crystal, symmetry, method, remark, ΔEf [eV/atom]
Ru4Nb4C3N, "I4mm, no. 107", r2SCAN meta-GGA, -, -0.46
Cd2RaAs2, "P-3m1, no. 164", HSE06 hybrid DFT, -, -0.70
CdCa2O3, "P-3m1, no. 164", HSE06 hybrid DFT, -, -2.39
FeRuP2, "Pmc21, no. 26", r2SCAN+rVV10, doubtful: it includes the strain energy of another functional's geometry, -0.53